First-principles data

Compound	Symmetry	Method	Density [g/cm³]	Mean distance to the nearest neighbour [Å]	Lattice constant a [Å]	Lattice constant c [Å]	Mean distance from the Sb site to its 4 nearest neighbours [Å]
In2SbAlAs4	R3m	r2SCAN	5.021	2.594	4.496	38.44	2.614